First-principles data

When a (001)-oriented Na2Si2O5 surface in P21/c (outermost layer Na, subsurface NaO) is calculated with r²SCAN, the outer atoms move out from slab middle (Na) is -0.14 Å.
We ran r2SCAN+rVV10 on a (101)-oriented ZnIn2SnSb4 surface in I-42m (outermost layer a half-occupied layer of Zn, subsurface Sb) and found that its outer atoms move out from slab middle (Zn) is -1.10 Å.
We ran r²SCAN on the (010) surface of NdP3O9 in C2221 (ending in 2 O over 2 P) and found that its outer atoms move out from slab middle (O) is 0.04 Å.
When a (111)-oriented Cr3Rh surface in Pm-3n (outermost layer a half-occupied layer of Cr, subsurface Rh) is calculated with r²SCAN, the outer atoms move out from slab middle (Cr) is 0.01 Å.
We ran r²SCAN on a (110)-oriented ordered Hg0.5Zn0.5S surface in Pmc21 (outermost layer HgZnS2, subsurface HgZnS2) and found that its outer atoms move out from slab middle (Zn) is -0.61 Å and its outer atoms move out from slab middle (Hg) is -0.52 Å.
When a (100)-oriented Zn2GeAs4 surface in Pnma (outermost layer As, subsurface Zn2GeAs) is calculated with r²SCAN, the outer atoms move out from slab middle (As) is 0.05 Å.
We ran r²SCAN on a (100)-oriented ordered Hf0.5Zr2Ti0.5Si2 surface in P4/m (outermost layer a half-occupied layer of Hf, subsurface Si) and found that its outer atoms move out from slab middle (Hf) is -0.14 Å.
When a (210)-oriented HfVP surface in Pnma (outermost layer P, subsurface Hf) is calculated with r²SCAN, the outer atoms move out from slab middle (P) is 0.01 Å.
When a (100)-oriented Fe2NiSi surface in F-43m (outermost layer a half-occupied layer of FeSi, subsurface FeNi) is calculated with r²SCAN, the outer atoms move out from slab middle (Fe) is -0.10 Å and the outer atoms move out from slab middle (Si) is -0.18 Å.
When the (100) surface of FeCuSb in P4/nmm (ending in FeCuSb over FeCuSb) is calculated with r²SCAN, the outer atoms move out from slab middle (Fe) is -0.23 Å, the outer atoms move out from slab middle (Cu) is -0.21 Å and the outer atoms move out from slab middle (Sb) is 0.18 Å.
When a (121)-oriented Y2ZnS4 surface in Pnma (outermost layer S, subsurface 2 S) is calculated with r²SCAN, the outer atoms move out from slab middle (S) is -0.18 Å.
When a (101)-oriented Sr2RhO4 surface in I4/mmm (outermost layer a half-occupied layer of O, subsurface Sr) is calculated with r²SCAN, the outer atoms move out from slab middle (O) is -0.04 Å.